First-principles data

We ran r²SCAN on Zn3B7O13F (R3c) (at 600 K) and found that its median mean free path of heat carriers is 27 nm, its thermal-conductivity-weighted median phonon group velocity is 4.4 km/s and its median relaxation time of heat-carrying phonons is 4.9 ps.
We ran r2SCAN+rVV10 on trigonal Ba$_3$STe$_2$ (P$\bar{3}$m1, trigonal) (at 300 K) and found that its median mean free path of heat carriers is 22 nm, its thermal-conductivity-weighted median phonon group velocity is 1.6 km/s and its median relaxation time of heat-carrying phonons is 14 ps.
When monoclinic Ba$_6$P$_3$Sb (P2$_1$/m, monoclinic) (at 600 K) is calculated with r2SCAN+rVV10, the median mean free path of heat carriers is 7.8 nm, the thermal-conductivity-weighted median phonon group velocity is 1.5 km/s and the median relaxation time of heat-carrying phonons is 5.4 ps.
We ran r2SCAN+U on Sr6NiRu2O12 (C2/m) (at 300 K) and found that its median mean free path of heat carriers is 32 nm, its thermal-conductivity-weighted median phonon group velocity is 3.2 km/s and its median relaxation time of heat-carrying phonons is 9.0 ps.